Simulation summary

ordered AlP0.4As0.4Sb0.2 [R3m, #160] | DFT (PBEsol) | lowest q = 0 optical phonon frequency ν_opt (minus sign if imaginary): 44.06 cm-1 | Tr(κ_L)/3 at 300 K: 25.34 W/m·K | in-plane (⊥ c) lattice thermal conductivity at 300 K: 31.45 W/m·K | direction-averaged lattice contribution to the thermal conductivity at 300 K with every element isotopically pure: 25.49 W/m·K
LaTi2MgC [P4/mmm, #123] | DFT (PBEsol) | lowest q = 0 optical phonon frequency ν_opt (minus sign if imaginary): 67.61 cm-1
Ir4NbV3 [I4/mmm, #139] | r2SCAN meta-GGA | lowest q = 0 optical phonon frequency ν_opt (minus sign if imaginary): 71.76 cm-1
Al2ZnGeN4 [I-4, #82] | r2SCAN meta-GGA | lowest q = 0 optical phonon frequency ν_opt (minus sign if imaginary): 202.3 cm-1